{"compound": "an α-In2Se3-type monolayer of In2S3 at the transition state of uniform reversal with its dipole opposite to the polar form's", "system": "the polar form is taken with its fourfold metal below and sixfold above, in an applied vertical field D/ε0, positive upward, atoms held fixed", "method": "LDA", "remark": "not checked against measurements", "ΔE relative to the polar state at 2 V/nm [meV per 5-atom cell]": 23.16}
{"compound": "IrH(PF3)4(g) + 1/4 CH3CH2I(g) → Ir(s) + 4 PF3(g) + 1/2 CH4(g) + 1/4 HI(g)", "method": "optB88-vdW//rev-vdW-DF2", "remark": "this method missed its lab check, putting depositions too far uphill", "ΔE_rxn (electronic) [eV]": 1.68, "Gibbs reaction energy at 200 °C, all gases at 1 bar each [eV]": -1.18, "Gibbs reaction energy at 300 °C, all gases at 1 bar each [eV]": -1.72, "Gibbs reaction energy at 400 °C, all gases at 1 bar each [eV]": -2.25}